First-principles data

PBE+D2 run on ScIn3N4 (space group #215) (remark: doubtful: it includes the strain energy of another functional's geometry) finished: ΔH_mix relative to ScN (F-43m) and InN (F-43m) = 19.25 meV/atom